magnesium aluminum oxide spinel (Fd-3m, cubic) / PET-MAD, Reuss's bound at 300 K, on a structure that the potential relaxed and DFT didn't / compression modulus 182 GPa; vs lab value: bulk modulus = 194 GPa (300 K)
α-cadmium phosphide / DFT (PBE) / unit-cell parameter a 8.864 Å / c 12.449 Å; vs lab value: a = 8.76, c = 12.3 Å (Zn3P2 type)